According to RPBE, Hf1 Nb1 O8 Ti2 (Pm, no. 6) (+1.2% shear strain between [100] and [010]) (remark: doubtful) has a DOS near E_F (about ±0.4 eV) of 0.325 states/eV per atom and a spin polarization near the Fermi level of 44.43 %.
According to rVV10, Ge1 Ni2 Pd1 Si2 (P4mm, no. 99) (at 4 GPa) has a DOS near E_F (about ±0.4 eV) of 0.289 states/eV per atom.